First-principles data

r2SCAN gives CaMg2Al20 [P4/nmm] a net moment of 0.00 μB per atom.

r2SCAN predicts that Al4CO4 [Cmc21] has a net moment of 0.00 μB per atom.

r2SCAN gives orthorhombic Er1 Si1 Tc1 [No. 62] (remark: 4f moments left out) a net moment of 0.00 μB per atom.

r2SCAN gives tetragonal zirconium monosulfide [No. 129] a net moment of 0.00 μB per atom.

r2SCAN predicts that HfV2Ga4 [I4/mmm] has a net moment of 0.00 μB per atom.

r2SCAN gives rhombohedral B3 Os2 Ru2 [No. 160] a net moment of 0.00 μB per atom.

r2SCAN gives hexagonal silicon pyrophosphate [No. 176] a net moment of 0.00 μB per atom.

PBEsol gives defect chalcopyrite cadmium thiogallate a net moment of 0.00 μB per atom.

r²SCAN+rVV10 predicts that tetragonal As1 Co1 Li1 [No. 129] has a net moment of 0.00 μB per atom.

r2SCAN gives trigonal actinium oxide [No. 164] a net moment of 0.00 μB per atom.

r²SCAN+rVV10 gives 1T-ZrTe2 [P-3m1] a net moment of 0.00 μB per atom.

r2SCAN predicts that NiBN [P-3m1] (remark: the magnetic order is undecided) has a net moment of 0.25 μB per atom.

optB86b-vdW gives orthorhombic F3 In1 Sn1 [No. 19] a net moment of 0.00 μB per atom.

r²SCAN+rVV10 gives tetragonal Ru2 Sb1 Ti1 [No. 139] a net moment of 0.24 μB per atom.

r2SCAN gives rhombohedral S3 Sc1 Tm1 [No. 148] (remark: 4f moments left out) a net moment of 0.00 μB per atom.

r2SCAN gives orthorhombic copper aluminum ditelluride [No. 33] a net moment of 0.00 μB per atom.